DFT results

Na2IrF6 (P-31m), at 10 GPa by PBEsol+SOC → calculated direct band gap 0.413 eV